First-principles data

Within LAK on r²SCAN geometries, Zn-substituted InAlP2 (P-4m2, 12.5% of the Al sublattice, dopant concentration 1.4×10²¹ cm⁻³) (ordered alloy, periodic array of neutral dopants, at the undoped r2SCAN lattice, no spin-orbit coupling) (remark: not checked against measurements) is found to have an energy of the conduction valley at 0.21 of the way from Γ to Z relative to the band edge in the undoped host of 0.137 eV, a doping-induced change in the separation from the CB minimum of the conduction valley at 0.21 along Γ→Z of -0.016 eV, a R electron valley energy relative to the conduction band bottom in the undoped host of 0.324 eV and a variation with doping of E_c,R − E_CBM of -0.057 eV.